Computed values

Crystal; Space group; Method; Result
Ba₂PtSi; R3m; DFT-HSE06; "density of states within about 0.2 eV of the Fermi level 0.480 states/eV per atom; mean Fermi velocity 3.678 10⁵ m/s"
Y2Ir2Cu; Immm; PET-OMat-S (machine-learned potential); formation energy -0.7 eV per atom